Computed values

Within DFT (r2SCAN), neutral V_Pt in RuPt7 [Fm-3m, No. 225] is found to have a change of the net moment by a vacancy of 2.05 μB.

Neutral V_Se in ZrAsSe [P4/nmm, No. 129] was studied in r2SCAN+rVV10, where its change of the net moment by a vacancy equals 0.00 μB.

Within DFT (r2SCAN), a neutral Zn vacancy in Zn2Al2S5 [P21] is found to have a change of the net moment by a vacancy of 0.00 μB.

Neutral Vac_N in V3SiN [Cmcm, No. 63] was studied in DFT (r2SCAN), where its change of the net moment by a vacancy equals 0.00 μB.

Within r2SCAN+rVV10, neutral V_Ag in chalcopyrite silver aluminium telluride is found to have a change of the net moment by a vacancy of 0.00 μB.

Neutral V_Te in CuZn2GaTe4 [I-42m, No. 121] was studied in r2SCAN+rVV10, where its change of the net moment by a vacancy equals 0.00 μB.

Neutral V_Ag in Ag2HgSiTeS3 [Cm, No. 8] was studied in r2SCAN+rVV10, where its change of the net moment by a vacancy equals 0.00 μB.

Neutral V_N in CaRu2GeN [Cmcm, No. 63] was studied in DFT (r2SCAN), where its change of the net moment by a vacancy equals 0.00 μB.

Within DFT (r2SCAN), a neutral O vacancy in ZrGe2O6 [P42/mnm] is found to have a change of the net moment by a vacancy of 0.00 μB.

Neutral Vac_N in Ti7VN8 [Fm-3m, No. 225] was studied in DFT (r2SCAN), where its change of the net moment by a vacancy equals -0.52 μB.

Within DFT (r2SCAN), a neutral Al vacancy in Ag2GaAlSe4 [I-4] is found to have a change of the net moment by a vacancy of 0.98 μB.

Neutral V_Ag in AgZn3InS5 [P1, No. 1] was studied in r2SCAN+rVV10, where its change of the net moment by a vacancy equals 0.00 μB.

Within DFT (r2SCAN), neutral V_Cu in CuAlOSe [P2_1/c, No. 14] is found to have a change of the net moment by a vacancy of 0.00 μB.

Within DFT (r2SCAN), neutral V_Cd in Ca2CdAs2 [Cmc2_1, No. 36] is found to have a change of the net moment by a vacancy of 0.00 μB.

A neutral O vacancy in Er2Ti2O7 [Fd-3m] was studied in DFT (r2SCAN) (remark: 4f moments left out), where its change of the net moment by a vacancy equals 0.00 μB.

Within r2SCAN+U, neutral V_O in MgCoP4O12 [C2/c, No. 15] is found to have a change of the net moment by a vacancy of 0.00 μB.